With RS-DDH, we obtain for SrAlNbO₅ (C2/c) a theoretical widest gap near the Fermi level of 5.529 eV and a theoretical gap between filled and empty levels of 5.529 eV. Calculations on Ba₃AsPO₂Se₆ (P3m1) with revTPSS (remark: doubtful: it includes the strain energy of another functional's geometry) yield an energy of mixing from Ba3P2O2Se6 and Ba3As2O2Se6 in the P-3m1 structure of 1.535 meV/atom. With HSE06+D3(BJ), we obtain for Cl on the Se site (site 4 of 4) in HfZr₂TaSe₈ (C2/m) (1 in every 16 substituted) (remark: doubtful: it includes the strain energy of another functional's geometry) a substitution energy of -0.46 eV. With N12, we obtain for Pd₃Ni (C2/m) a density of states within about 0.4 eV of the Fermi level of 1.594 states/eV per atom, a spin polarisation near the Fermi level of -37.72 % and a largest spin moment on one atom of 0.753 μB. With HSE06+D3, we obtain for a sheet of Ag2TeI6 (P-31m) (1 layer) an electron affinity of 4.07 eV. Calculations on Mo₂Ga₂C (P6₃/mmc) with PET-MAD-S 1.6 (machine-learned potential) yield a shear modulus (Hill average) of 73.18 GPa, a Young's modulus (Hill average) of 190.1 GPa, an elastic constant C11 of 229.7 GPa, an elastic constant C12 of 96.00 GPa, an elastic constant C13 of 112.3 GPa and an elastic constant C33 of 348.8 GPa. With N12, we obtain for Ba₂GeO₂S₂(010) surface (P2₁/m) (15.3 Å thick) (remark: doubtful: it includes the strain energy of another functional's geometry) a surface energy of 0.38 J/m². Calculations on In₄Ga₂AsSb₅ (P3m1) with r²SCAN yield a theoretical gap between filled and empty levels of 0.000 eV. Calculations on Te on the Bi site in CaCuBi (P6₃mc) (1 in every 8 substituted) with r²SCAN (remark: doubtful: it relaxed to a cell whose proportions differ from the given one's by over 8%) yield a substitution energy of -0.29 eV. Calculations on a two-dimensional (2D) nanosheet of HfTaSe₂Te₂ (Cm) (2 monolayers) with r2SCAN+D3(BJ) (remark: doubtful) yield a work function of 4.51 eV. Calculations on the neutral N self-interstitial in Ba₃RuN₃ (P6₃/m) (supercell of 28 atoms) with SOGGA yield a density of states within about 0.4 eV of the Fermi level of 0.640 states/eV per atom. With r²SCAN, we obtain for a neutral Cr-on-Sc antisite in ScVCr2O6 (R3) (40-atom cell, from the pure elements) a defect formation energy of 3.23 eV.